Calculated properties

At the r2SCAN level, NiScB4 (Pbam) shows a B0 of 220 GPa.
According to r2SCAN, AlNa3O3 (C2/m) has a heat of formation of -2.2 eV atom⁻¹.